{"formula": "Fr2RbH3", "sg": "I4/mmm, No. 139", "xc": "GGA-PBEsol", "bulk modulus B0 [GPa]": 10}
{"formula": "MoPt2S6", "sg": "C2/m, No. 12", "xc": "r2SCAN+rVV10", "volume per atom [Å^3/atom]": 19.9}
{"formula": "Rb2SnF2Cl4", "sg": "C2/m", "xc": "HSE06 hybrid DFT", "calculated minimum vertical band gap [eV]": 4.953}
{"formula": "CsNaAsH", "sg": "P3m1, No. 156", "xc": "DSH", "calculated electronic band gap [eV]": 2.18}